Calculations on Y on In's site in bixbyite In2O3 in Ia-3 (C2-symmetric In site, neutral, 1e20 defects/cm³) with HSE06 (partly with r2SCAN force constants) + T-matrix and Boltzmann transport (remark: the same calculation in r2SCAN missed its lab check) yield a mean phonon-defect scattering rate from the mass change alone (0.5 THz) of 0.00074 ns⁻¹, a mean phonon-defect scattering rate from the mass change alone (1 THz) of 0.012 ns⁻¹, a mean phonon-defect scattering rate from the mass change alone (1.5 THz) of 0.061 ns⁻¹, a mean phonon-defect scattering rate from the mass change alone (2 THz) of 0.21 ns⁻¹, a mean phonon-defect scattering rate from the mass change alone (3 THz) of 1.5 ns⁻¹ and a mean phonon-defect scattering rate from the mass change alone (4 THz) of 6.2 ns⁻¹. With HSE06 (partly with r2SCAN force constants) + T-matrix and Boltzmann transport, we obtain for substitutional Mo on the B site in zinc-blende boron phosphide in F-43m (charge -1, no free-carrier scattering, 1e20 defects/cm³) (remark: the same calculation in r2SCAN missed its lab check on dopants that give free carriers; from a small supercell, whose images affect the defect strongly) a mean phonon-defect scattering rate from the mass change alone (1.5 THz) of 0.29 ns⁻¹, a mean phonon-defect scattering rate from the mass change alone (2 THz) of 1.1 ns⁻¹, a mean phonon-defect scattering rate from the mass change alone (3 THz) of 9.2 ns⁻¹, a mean phonon-defect scattering rate from the mass change alone (4 THz) of 79 ns⁻¹, a mean phonon-defect scattering rate from the mass change alone (6 THz) of 180 ns⁻¹ and a mean phonon-defect scattering rate from the mass change alone (8 THz) of 80 ns⁻¹. With HSE06 (partly with r2SCAN force constants) + T-matrix and Boltzmann transport, we obtain for B on Ga's site in ZnInGaO4 in R3m (ordered model, charge +2, B relaxed off the site, no free-carrier scattering, 1e20 defects/cm³) (remark: the same calculation in r2SCAN missed its lab check on dopants that give free carriers; the real, disordered material conducts heat much less well) a mean phonon-defect scattering rate from the mass change alone (0.5 THz) of 0.0037 ns⁻¹, a mean phonon-defect scattering rate from the mass change alone (1 THz) of 0.056 ns⁻¹, a mean phonon-defect scattering rate from the mass change alone (1.5 THz) of 0.27 ns⁻¹, a mean phonon-defect scattering rate from the mass change alone (2 THz) of 0.75 ns⁻¹, a mean phonon-defect scattering rate from the mass change alone (3 THz) of 1.1 ns⁻¹ and a mean phonon-defect scattering rate from the mass change alone (4 THz) of 3.9 ns⁻¹. With PBEsol (partly with r2SCAN force constants) + T-matrix and Boltzmann transport, we obtain for substitutional Si on the Be site in bromellite (beryllium oxide) (charge +2, no free-carrier scattering, 1e20 defects/cm³) (remark: the same calculation in r2SCAN missed its lab check on dopants that give free carriers; the force constants are rough) a mean phonon-defect scattering rate from the mass change alone (3 THz) of 0.28 ns⁻¹, a mean phonon-defect scattering rate from the mass change alone (4 THz) of 1.0 ns⁻¹, a mean phonon-defect scattering rate from the mass change alone (6 THz) of 8.9 ns⁻¹, a mean phonon-defect scattering rate from the mass change alone (8 THz) of 62 ns⁻¹, a mean phonon-defect scattering rate from the mass change alone (12 THz) of 48 ns⁻¹ and a mean phonon-defect scattering rate from the mass change alone (16 THz) of 75 ns⁻¹. With HSE06 (partly with r2SCAN force constants) + T-matrix and Boltzmann transport, we obtain for substitutional Fe on the Al site in wurtzite aluminum nitride (neutral, 5 unpaired electrons, 1e20 defects/cm³) (remark: the same calculation in r2SCAN missed its lab check; leaves out scattering by the defect's spin or reorientation) a mean phonon-defect scattering rate from the mass change alone (2 THz) of 0.15 ns⁻¹, a mean phonon-defect scattering rate from the mass change alone (3 THz) of 0.90 ns⁻¹, a mean phonon-defect scattering rate from the mass change alone (4 THz) of 3.8 ns⁻¹, a mean phonon-defect scattering rate from the mass change alone (6 THz) of 56 ns⁻¹, a mean phonon-defect scattering rate from the mass change alone (8 THz) of 52 ns⁻¹ and a mean phonon-defect scattering rate from the mass change alone (12 THz) of 41 ns⁻¹. With r2SCAN + T-matrix and Boltzmann transport, we obtain for substitutional Cr on the Si site in zinc-blende silicon carbide (neutral, 2 unpaired electrons, 1e20 defects/cm³) (remark: this method missed its lab check; leaves out scattering by the defect's spin or reorientation) a mean phonon-defect scattering rate from the mass change alone (2 THz) of 0.051 ns⁻¹, a mean phonon-defect scattering rate from the mass change alone (3 THz) of 0.30 ns⁻¹, a mean phonon-defect scattering rate from the mass change alone (4 THz) of 1.2 ns⁻¹, a mean phonon-defect scattering rate from the mass change alone (6 THz) of 14 ns⁻¹, a mean phonon-defect scattering rate from the mass change alone (8 THz) of 79 ns⁻¹ and a mean phonon-defect scattering rate from the mass change alone (12 THz) of 37 ns⁻¹. Calculations on P on As's site in zinc-blende GaAs in F-43m (neutral, 1e20 defects/cm³) with HSE06 (partly with r2SCAN force constants) + T-matrix and Boltzmann transport (remark: the same calculation in r2SCAN missed its lab check) yield a mean phonon-defect scattering rate from the mass change alone (0.5 THz) of 0.0040 ns⁻¹, a mean phonon-defect scattering rate from the mass change alone (1 THz) of 0.070 ns⁻¹, a mean phonon-defect scattering rate from the mass change alone (1.5 THz) of 0.42 ns⁻¹, a mean phonon-defect scattering rate from the mass change alone (2 THz) of 2.3 ns⁻¹, a mean phonon-defect scattering rate from the mass change alone (3 THz) of 11 ns⁻¹ and a mean phonon-defect scattering rate from the mass change alone (4 THz) of 3.3 ns⁻¹. With HSE06 (partly with r2SCAN force constants) + T-matrix and Boltzmann transport, we obtain for substitutional Si on the Hf site in monoclinic hafnium oxide in P2_1/c (charge -2, no free-carrier scattering, 1e20 defects/cm³) (remark: the same calculation in r2SCAN missed its lab check on dopants that give free carriers; the host's anharmonic force constants fit less well than usual) a mean phonon-defect scattering rate from the mass change alone (1.5 THz) of 0.70 ns⁻¹, a mean phonon-defect scattering rate from the mass change alone (2 THz) of 2.1 ns⁻¹, a mean phonon-defect scattering rate from the mass change alone (3 THz) of 12 ns⁻¹, a mean phonon-defect scattering rate from the mass change alone (4 THz) of 37 ns⁻¹, a mean phonon-defect scattering rate from the mass change alone (6 THz) of 51 ns⁻¹ and a mean phonon-defect scattering rate from the mass change alone (8 THz) of 20 ns⁻¹.